When v_O–Sn_Si in low quartz (SiO2) (charge +1, spin 1/2, about C1 symmetry, nucleus: O with 2 Si at 1.62 to 1.63 Å, 3.35 Å from the atom with the most spin) is calculated with HSE06 (remark: this charge is never the stable one), the principal component of A(¹⁷O) with the smallest absolute value is -4.88 MHz, the ¹⁷O principal hyperfine coupling constant (middle by magnitude) is -4.89 MHz, the largest-magnitude principal value of the ¹⁷O hyperfine tensor is -8.92 MHz and the core-polarization contribution to the ¹⁷O isotropic hyperfine coupling constant is 0.84 MHz.
When Zn on In's site in InGaZnO4 (P2/m) (Ga and Zn ordered in rows, charge 0, spin 1/2, on the In site with 6 O at a mean 2.19 Å, about C2h symmetry, nucleus: O with 2 Ga at 1.90 Å and 1 Zn at 2.00 Å, 3.01 Å from the atom with the most spin, mean of 4 alike) is calculated with HSE06, the principal component of A(¹⁷O) with the smallest absolute value is 1.22 MHz, the ¹⁷O principal hyperfine coupling constant (middle by magnitude) is 1.28 MHz, the largest-magnitude principal value of the ¹⁷O hyperfine tensor is -5.81 MHz and the core-polarization contribution to the ¹⁷O isotropic hyperfine coupling constant is 1.96 MHz.
We ran HSE06 on a Sc_Hf center in monoclinic HfO2 (No. 14) (charge 0, spin 1/2, about C1 symmetry, nucleus: O with 2 Hf at 2.02 to 2.03 Å and 1 Sc at 2.14 Å, 2.75 Å from the atom with the most spin) (remark: a lower, rearranged state exists) and found that its principal component of A(¹⁷O) with the smallest absolute value is 1.34 MHz, its ¹⁷O principal hyperfine coupling constant (middle by magnitude) is 1.63 MHz, its largest-magnitude principal value of the ¹⁷O hyperfine tensor is -13.9 MHz and its core-polarization contribution to the ¹⁷O isotropic hyperfine coupling constant is 4.19 MHz.
We ran HSE06 on a v_Zr center in zircon (ZrSiO4) (charge -3, spin 1/2, about Cs symmetry, nucleus: O with 1 Si at 1.63 Å and 2 Zr at 2.13 to 2.32 Å, 2.86 Å from the atom with the most spin, mean of 2 alike) (remark: this charge is never the stable one; the state is in doubt) and found that its principal component of A(¹⁷O) with the smallest absolute value is -0.21 MHz, its ¹⁷O principal hyperfine coupling constant (middle by magnitude) is -0.33 MHz, its largest-magnitude principal value of the ¹⁷O hyperfine tensor is -11.0 MHz and its core-polarization contribution to the ¹⁷O isotropic hyperfine coupling constant is 2.70 MHz.
When v_O–C_O in ordered Hf0.5Zr0.5O2 (No. 7) (polar orthorhombic phase, Hf and Zr in alternate (001) planes, charge +1, spin 1/2, on the O site with 2 Hf and 2 Zr at a mean 2.19 Å and the O site with 2 Hf and 2 Zr at a mean 2.19 Å, about C1 symmetry, nucleus: O with 2 Hf at 2.04 to 2.13 Å and 1 Zr at 2.14 Å, 2.84 Å from the atom with the most spin) is calculated with HSE06 (remark: this charge is never the stable one), the principal component of A(¹⁷O) with the smallest absolute value is -3.26 MHz, the ¹⁷O principal hyperfine coupling constant (middle by magnitude) is -3.40 MHz, the largest-magnitude principal value of the ¹⁷O hyperfine tensor is -20.1 MHz and the core-polarization contribution to the ¹⁷O isotropic hyperfine coupling constant is 4.43 MHz.
We ran HSE06 on C on Al's site next to interstitial H in α-Al2O3 (R-3c) (charge +1, spin 1/2, about C1 symmetry, nucleus: O with 4 Al at 1.84 to 1.97 Å, 2.55 Å from the atom with the most spin) (remark: this charge is never the stable one) and found that its principal component of A(¹⁷O) with the smallest absolute value is -5.37 MHz, its ¹⁷O principal hyperfine coupling constant (middle by magnitude) is -5.51 MHz, its largest-magnitude principal value of the ¹⁷O hyperfine tensor is -14.9 MHz and its core-polarization contribution to the ¹⁷O isotropic hyperfine coupling constant is 2.05 MHz.
When v_O–Al_Ti in anatase TiO2 (No. 141) (charge +2, spin 1/2, about C1 symmetry, nucleus: O with 3 Ti at 1.93 to 1.99 Å, 2.71 Å from the atom with the most spin) is calculated with HSE06 (remark: the defect's images may have set the spin's place), the principal component of A(¹⁷O) with the smallest absolute value is -2.26 MHz, the ¹⁷O principal hyperfine coupling constant (middle by magnitude) is -2.43 MHz, the largest-magnitude principal value of the ¹⁷O hyperfine tensor is -22.4 MHz and the core-polarization contribution to the ¹⁷O isotropic hyperfine coupling constant is 5.57 MHz.
When an Al_Sn center in rutile SnO2 (charge 0, spin 1/2, about C2v symmetry, nucleus: O with 1 Al at 2.12 Å and 2 Sn at 2.21 Å, with the most spin) is calculated with HSE06, the principal component of A(¹⁷O) with the smallest absolute value is 75.8 MHz, the ¹⁷O principal hyperfine coupling constant (middle by magnitude) is 77.7 MHz, the largest-magnitude principal value of the ¹⁷O hyperfine tensor is -309 MHz and the core-polarization contribution to the ¹⁷O isotropic hyperfine coupling constant is 112 MHz.
We ran HSE06 on Fe on Ga's site next to interstitial H in beta-Ga2O3 (C2/m) (charge +1, spin 5/2, on the Ga site with 6 O at a mean 2.00 Å, about Cs symmetry, nucleus: O with 1 H at 1.05 Å, 2 Ga at 1.93 Å and 1 Fe at 2.16 Å, 2.16 Å from the atom with the most spin) and found that its principal component of A(¹⁷O) with the smallest absolute value is -7.59 MHz, its ¹⁷O principal hyperfine coupling constant (middle by magnitude) is -7.62 MHz, its largest-magnitude principal value of the ¹⁷O hyperfine tensor is -13.9 MHz and its core-polarization contribution to the ¹⁷O isotropic hyperfine coupling constant is 1.17 MHz.
When a vacancy of O next to a vacancy of O in monoclinic ZrO2 (P21/c) (charge -1, spin 1/2, on the O site with 4 Zr at a mean 2.21 Å and the O site with 4 Zr at a mean 2.21 Å, about Ci symmetry, nucleus: O with 3 Zr at 2.06 to 2.12 Å, 2.06 Å from the atom with the most spin, mean of 2 alike) is calculated with HSE06, the principal component of A(¹⁷O) with the smallest absolute value is -0.78 MHz, the ¹⁷O principal hyperfine coupling constant (middle by magnitude) is 3.33 MHz, the largest-magnitude principal value of the ¹⁷O hyperfine tensor is 3.65 MHz and the core-polarization contribution to the ¹⁷O isotropic hyperfine coupling constant is -0.40 MHz.
When a N_O center in zircon-type HfSiO4 (charge +3, spin 1, about C1 symmetry, nucleus: O with 1 Si at 1.63 Å and 2 Hf at 2.10 to 2.34 Å, 2.69 Å from the atom with the most spin) is calculated with HSE06 (remark: this charge is never the stable one; a lower, rearranged state exists), the principal component of A(¹⁷O) with the smallest absolute value is -2.31 MHz, the ¹⁷O principal hyperfine coupling constant (middle by magnitude) is -2.39 MHz, the largest-magnitude principal value of the ¹⁷O hyperfine tensor is -9.42 MHz and the core-polarization contribution to the ¹⁷O isotropic hyperfine coupling constant is 1.62 MHz.
When a N_O center in bixbyite In2O3 (charge 0, spin 1/2, about C1 symmetry, nucleus: O with 4 In at 2.17 to 2.21 Å, 2.84 Å from the atom with the most spin) is calculated with HSE06, the principal component of A(¹⁷O) with the smallest absolute value is -3.90 MHz, the ¹⁷O principal hyperfine coupling constant (middle by magnitude) is -4.23 MHz, the largest-magnitude principal value of the ¹⁷O hyperfine tensor is -23.1 MHz and the core-polarization contribution to the ¹⁷O isotropic hyperfine coupling constant is 5.12 MHz.